Compound & Space group & Case & Functional & Result & expt. \\
\hline
LuB$_{12}$ & Fm$\bar{3}$m & (001) facet, 3.7 Å thick & r2SCAN+rVV10 & vacuum work function 6.02 eV & LuB12 (phase not stated): work function = 4.3 eV (compact sample, effective value at 1900 K, thermionic emission) \\
IrPd$_2$Sn$_4$ & R$\bar{3}$m & (10$\bar{1}$1) facet, 10.8 Å thick & rev-vdW-DF2 & vacuum work function 4.33 eV & - \\
TiNbVIr & F$\bar{4}$3m & (110) facet, 13.1 Å thick & r2SCAN+SOC & vacuum work function 4.42 eV & - \\
ordered GeTe$_{0.5}$Se$_{0.5}$ & P4/mmm & - & PBE0-1/3 & calculated electronic band gap 1.04 eV & - \\